r²SCAN gives Ba2CaTaO6 (space group C2/m) a density of states within about 0.4 eV of the Fermi energy of 0.867 states/eV per atom. r²SCAN gives a neutral germanium-site vacancy in trigonal Sr3PtGa3Ge2 (space group P31m) (27 atoms per supercell) a density of states within about 0.4 eV of the Fermi energy of 0.349 states/eV per atom. HSE06 predicts that a neutral carbon-site vacancy (site 1 of 2) in orthorhombic Ti3VC3 (space group Cmcm) (28 atoms per supercell) has a density of states within about 0.4 eV of the Fermi energy of 0.306 states/eV per atom. r²SCAN gives tetragonal YPd4Ga8 (space group I4/mmm) a density of states within about 0.4 eV of the Fermi energy of 0.298 states/eV per atom.